Simulation summary

When Mg₂Cd₂Zn₄Te₅Se₃ (Pm) is calculated with SOGGA (remark: doubtful: it includes the strain energy of another functional's geometry), the energy of mixing from MgCdZn2Te4 and MgCdZn2Se4 in the R3m structure is 9.607 meV/atom.